AgLaSrH6 (space group I4mm, #107)
functional: r²SCANh
calculated minimum direct band gap: 2.05 eV
density: 5.22 g/cm³
energy above the lowest-energy combination of other phases: 73 meV/atom

SrSiO2Se (space group Cm, #8)
functional: r²SCAN+rVV10
formation energy per atom: -2.6 eV/atom

LiTlMgTe2 (space group P42/mmc)
functional: r²SCAN
formation energy per atom: -0.9 eV/atom

WTaN2 (space group Pmmn, #59)
functional: r²SCAN
density: 15.58 g/cm³
energy above the lowest-energy combination of other phases: 150 meV/atom
cohesion energy: 7.15 eV/atom
N(E_F): 0.17 per eV per atom

perovskite MgKH3
functional: GGA-PBE
density: 1.69 g/cm³
energy above the lowest-energy combination of other phases: -26 meV/atom
cohesion energy: 2.09 eV/atom

AlCo2Si2 (space group Cmcm, #63)
functional: r²SCAN
formation energy per atom: -0.4 eV/atom

NbTiLaO6 (space group P312, #149)
functional: r²SCAN
magnetic moment per atom: 0.0 μB per atom

CoBa2F6 (space group I4/mmm, #139)
functional: r²SCAN+U
maximum atomic magnetic moment μ_max: 2.59 μ_B
magnetization: 0.00 T
lowest energy among non-FM spin configurations, referenced to FM: -36 meV per magnetic atom

AlCaSiF (space group P4/nmm, #129)
functional: r²SCAN
magnetic moment per atom: 0.0 μB per atom

B6O (space group R-3m, #166)
functional: r²SCAN+rVV10
B_0: 238 GPa
lab value: bulk modulus = 228 GPa

ZnMn2Ge (space group I4/mmm, #139)
functional: r²SCAN
magnetic moment per atom: 0.0 μB per atom

Tl2PdBa5 (space group Fmmm, #69)
functional: r²SCAN
density: 5.93 g/cm³
energy above the lowest-energy combination of other phases: 22 meV/atom
cohesion energy: 2.74 eV/atom
N(E_F): 0.65 per eV per atom